DFT results

| formula | symmetry | system | functional | remark | result |
|---|---|---|---|---|---|
| interstitial B in a stack of amorphous HfO2 between TiN(001) electrodes | - | 1.3 Å from the electrode's outer plane at interface 1, 8.6×10¹³ per cm² | HSE06 | one site in one model | change in the electrode's Bader electron count caused by the defect 0.73; Bader charge on B 1.00 e |
| hydroxylated bixbyite In2O3(111), with 3.4 bridging OH per nm² | - | surface In atom (bonded to 5 O, and to Br of the adsorbate; 1.6 Å below the adsorbate-free surface's top heavy atom) beside reacted HBr (split into Br (on In) and H (on O)), coverage 0.56 per nm² | HSE06 ΔSCF on r²SCAN+rVV10 geometries | its lab check passed, but had no case like this; its calibration, in a metal, may not carry over; other products may be lower | binding energy Eb of the indium 3d5/2 level with respect to the vacuum level of the surface without adsorbates (calibrated to one measured line) 448.89 eV |
| Co diffusion along the Σ7 (0001) twist grain boundary in hcp Ru | - | - | r2SCAN | this method missed its lab check | Co–V pair migration energy along [3-1-20] (Ru sites) 1.61 eV; Co–V pair migration energy along [-15-40] (Ru sites) 1.61 eV |
| NbC | Fm-3m | Be migration by the vacancy mechanism, on Nb's site, paired with a vacancy of Nb | RPBE on r²SCAN geometries | not checked against measurements; the ideal crystal is unstable in this method | vacancy–solute binding energy, positive for attraction -0.16 eV |